## RhCo (R-3m)
PBEsol results
lattice parameter a: 2.608 Å
c-axis length: 12.53 Å
mass per unit volume: 10.93 g/cc
average nearest-neighbor distance: 2.574 Å
shortest interatomic distance: 2.574 Å

## Ag2 Cu1 Sn1 (P2_1/m, #11)
PBEsol results
lattice parameter a: 4.879 Å
cell parameter along the b axis: 4.569 Å
c-axis length: 6.022 Å
mass per unit volume: 9.846 g/cc
average nearest-neighbor distance: 2.740 Å
β angle of the conventional unit cell: 90.15 degrees

## C2 Mo1 Ta2 Ti1 (P3m1, #156)
r2SCAN results
lattice parameter a: 3.075 Å
c-axis length: 9.708 Å

## Cu4 La1 Pd1 (R3m, #160), substitutional Au impurity at the Pd site, 1 out of 4
PBEsol results
lattice parameter a: 4.991 Å
c-axis length: 13.10 Å
average bond length at the dopant site (12 nearest neighbors): 2.814 Å
volumetric strain based on volume per atom: 0.905 %

## Al2 Ga1 O6 Sc1 (Imm2, #44)
r2SCAN results
lattice parameter a: 5.174 Å
cell parameter along the b axis: 7.415 Å
c-axis length: 4.861 Å

## Cd1 S4 Te1 Zn4 (Cm, #8)
PBE results
lattice parameter a: 6.964 Å
cell parameter along the b axis: 4.021 Å
c-axis length: 16.68 Å

## Al1 Ga1 In1 O6 Sc1 (R3, #146)
LDA results
lattice parameter a: 5.114 Å
c-axis length: 13.60 Å

## Sn2Si4C5Ge (Pm)
r2SCAN results
lattice parameter a: 4.597 Å
cell parameter along the b axis: 3.182 Å
c-axis length: 10.87 Å

## ordered Sn0.125Si0.875 (P3m1, #156), substitutional As impurity at the Si site (site 1 of 7), 1 out of 28
PBEsol results
lattice parameter a: 3.930 Å
c-axis length: 12.95 Å
average bond length at the dopant site (4 nearest neighbors): 2.455 Å
volumetric strain based on volume per atom: 0.412 %

## ordered Sn0.5Ge0.5 (P-3m1, #164)
r2SCAN results
lattice parameter a: 4.325 Å
c-axis length: 14.20 Å

## Ge2 Th3 (P4/mbm, #127)
r2SCAN results
lattice parameter a: 7.997 Å
c-axis length: 4.165 Å
mass per unit volume: 10.49 g/cc
average nearest-neighbor distance: 2.969 Å
shortest interatomic distance: 2.742 Å
observed: a = 7.97, c = 4.17 Å (tetragonal), density = 10.48 g/cm³ (tetragonal)

## full-Heusler NbFe2Al (Fm-3m, #225)
PBE results
lattice parameter a: 5.908 Å

## MgS (magnesium sulfide) (P6_3mc, #186)
PBEsol results
lattice parameter a: 4.008 Å
c-axis length: 12.96 Å

## Co3 Cu3 Pt2 (P-4m2, #115)
PBEsol results
lattice parameter a: 3.642 Å
c-axis length: 7.272 Å

## L12 TaCo3 (Pm-3m, #221)
PBEsol results
lattice parameter a: 3.587 Å
observed: a = 3.647 Å (α, fcc)

## ordered PbS0.6Se0.4 (Immm, #71)
r2SCAN results
lattice parameter a: 4.279 Å
cell parameter along the b axis: 6.065 Å
c-axis length: 21.41 Å
mass per unit volume: 7.710 g/cc
average nearest-neighbor distance: 2.999 Å
shortest interatomic distance: 2.983 Å